DFT results

## Ru3MoV2Si3 (space group Amm2), cell parameters taken from Ta2MoRu3Si3
BLYP results
electronic density of states near the Fermi level (within about 0.2 eV): 1.187 states/eV per atom

## Ga2AlP2As (space group P3m1)
GFN1-xTB (tight binding) results
VRH shear modulus G: 32.71 GPa
Hill-averaged Young's modulus: 83.85 GPa
second-order elastic constant C11: 115.8 GPa
second-order elastic constant C12: 47.59 GPa
second-order elastic constant C13: 34.27 GPa
second-order elastic constant C33: 113.3 GPa

## MoReS4, sheet
DFT-PBE results
electron work function: 4.5 eV

## CuAgS (space group Cmcm)
PBEsol+D3 results
remark: doubtful: it relaxed to a cell whose proportions differ from the given one's by over 8%
ΔEf: -0.2 eV atom⁻¹